Compound	Space group	System	Functional	Result	experiment
intermetallic CoNiCu	I4mm	-	EAM (force field)	K_0 157 GPa	-
wurtzite AlN	P63mc	-	revPBE+D3(BJ)	computed E_g 4.5 eV	band gap = 5.9 eV (hexagonal, 293 K)
strontium lanthanum niobium oxide (Sr₂LaNbO₆)	I4/m	-	DFT-PBEsol	average volume per atom 15 Å3/atom	-
Ti3VO6	R3	+2.25% uniaxial strain along [11-20]	MACE-MPA-0 (machine-learned potential)	energy difference ΔE with respect to the unstrained lattice 2.414 meV/atom; uniaxial stress (tension positive) 3.303 GPa	-
vacancy-ordered double perovskite cesium hexaiodotellurate(IV)	-	+2% axial strain along [111] at fixed cross-section	TASK	computed minimum direct energy gap 2.198 eV	-
cadmium tin sulfide (CdSnS₂)	P4mm	-	DFT (LDA)	formation energy -0.3 eV per atom	-
praseodymium cobalt titanium oxide (Pr₂CoTiO₆)	Fm3̄m	-	PET-OMat-S (machine-learned potential)	average volume per atom 12 Å3/atom	-
ordered Hf₀.₅Zr₀.₂₅Ti₀.₂₅O₂	Cmmm	biaxially strained by +1.2% in the (010) plane	HSEsol	computed E_g 4.1 eV	-
Cd₇S₅Se₂	I4̄m2	-	DFT-PBEsol	average volume per atom 26 Å3/atom	-
intermetallic RuNiCuAl₃	P3m1	-	AM05	D(E) averaged from about 0.2 eV below to about 0.2 eV above E_F 0.513 states/eV per atom	-
magnesium ferrite	I4₁/amd	uniaxial strain ∥ [100]: -0.8%	WC	net magnetic moment μ 0.0 μB per atom	unstrained MgFe2O4 (spinel, Fd-3m): saturation moment per atom = 0.157 μB
intermetallic Ru₃Ni	Immm	-	DFT-PBE	D(E) averaged from about 0.2 eV below to about 0.2 eV above E_F 1.110 states/eV per atom; average Fermi velocity 3.466 10⁵ m/s	-